the gas-phase ion-pair formation e⁻ + MoO(NMe2)2 → Mo(NMe2)2⁺ + O⁻ + e⁻ by ωB97M-V//ωB97X-D3(BJ) (remark: not checked against measurements) -> thermochemical threshold energy at 0 K 11.10 eV
cubic Al2Y (Fd-3m), Y antisite on the Al site (Y_Al) by DFT-r2SCAN -> relaxation volume (192-site supercell) 20.6 Å³, distance from the defect atom to the nearest Al atom 2.89 Å
(CH3)3CN/t-WSi2(112) (Si-terminated) by optB88-vdW//rev-vdW-DF2 (remark: the same calculation in rev-vdW-DF2 missed its lab check) -> formation energy (against CH4(g), NH3(g) and H2(g)) 1.64 eV
CHCHCHC adsorbed on Ru/Si-terminated CsCl-type RuSi(110) by r2SCAN+rVV10//rev-vdW-DF2 (remark: the same calculation in rev-vdW-DF2 missed its lab check) -> formation energy (against CH4(g) and H2(g)) 5.59 eV
the aqueous cleavage of the In-N bond of InCl2(H2O)-NH2 (a cluster model of InN) by OH⁻, 3 further explicit waters, etchant at 1 mol/L, hydrolysis by ωB97M-V/SMD//B3LYP-D4 (remark: this method missed its lab check; the change with temperature is unreliable; the metal has fewer neighbors than in many solids, so may react far more easily than its film; the metal may hold too few waters; ωB97M-V's barriers on metals are below measured ones) -> Gibbs energy barrier at 80 °C (largest rise from the reactants or any minimum reached first) 41.7 kJ/mol, log10 of the Eyring rate per bond in s⁻¹ (80 °C, 1 mol/L of etchant) 6.7
monoclinic ZrO2 (P21/c), C on Zr's site, neutral, C relaxed off the site, like an interstitial beside a vacancy, 1e20 defects/cm³, averaged over directions by PBEsol (partly with r2SCAN force constants) + T-matrix and Boltzmann transport (remark: the same calculation in r2SCAN missed its lab check; the host's anharmonic force constants fit less well than usual) -> lattice thermal conductivity at 200 K 11.3 W/(m K), lattice thermal conductivity at 400 K 6.46 W/(m K), lattice thermal conductivity at 600 K 4.75 W/(m K)
hexafluoroacetylacetone (enol) adsorbed on dried amorphous SiO2, with strained, exposed Si and 1.4 free OH per nm², coverage 0.69 per nm², reacted: split into C5HO2F6 (on Si) and H (on O), 1 O-H bond opened by r2SCAN+rVV10 (remark: this method missed its lab check; one small patch, and a learned potential made the glass; the surface is metastable, as it has a lower form; other products may be lower) -> reactive adsorption energy from the gas (negative if exothermic) -2.64 eV
the gas-phase ion-pair formation e⁻ + Ti(SiH3)4 → Ti(SiH3)3⁺ (rearranged) + SiH3⁻ + e⁻ by PBE0-D3(BJ)//ωB97X-D3(BJ) (remark: not checked against measurements) -> thermochemical threshold energy at 0 K 5.80 eV
rearranged form of fluorinated rutile TiO2(110), with terminal F and bridging F, after adsorbing 1.7 HF per nm², removal of one surface atom as TiF4(g), 1.15 nm² cell by rev-vdW-DF2//r2SCAN+rVV10 (remark: not checked against measurements; a rebuilt layer, which a real surface needn't reach; an upper bound; sensitive to the slab's thickness) -> removal energy (at the easiest site found, with any ligands taken from the surface) 1.99 eV
amorphous oxide with a metal composition of In:Ga:Zn = 4:2:3, O atom (bonded to 2 In, 1 Ga and 1 Zn; 3.44 Å from the defect) at an O vacancy (charge +2; the missing O was bonded to 2 In and 1 Zn; nearest metals Zn at 2.0 Å, In at 2.4 Å, In at 2.6 Å, In at 3.1 Å and Zn at 3.1 Å) by LAK on r2SCAN geometries (remark: such values missed their lab check; a learned potential made the glass) -> quadrupole coupling C_Q of ¹⁷O -2.56 MHz
dissociative electron attachment to gas-phase POCl2 yielding O⁻ and PCl2 by PBE0-D3(BJ)//ωB97X-D3(BJ) (remark: not checked against measurements) -> thermochemical threshold energy at 0 K 3.40 eV
NiAl (Pm-3m), Fe on Al's site by r2SCAN + defect scattering theory (remark: not checked against measurements; the functionals differ widely) -> residual resistivity in the dilute limit 4.41 μΩ cm per at.%